## MnNb3O6 (C2/m)
r2SCAN+U results
donor d-state share of the VB top or acceptor d-state share of the CB bottom (whichever is smaller): 1 %